Computed values

DFT-r2SCAN predicts that orthorhombic Ni₈As₂P (Immm) has a calculated energy band gap of 0.00 eV.

DFT-r2SCAN gives monoclinic AuInS (P2₁/c) a mean Bader basin volume V_Bader of Au of 25.9 Å3, a mean Bader basin volume V_Bader of In of 19.7 Å3 and a mean Bader basin volume V_Bader of S of 23.9 Å3.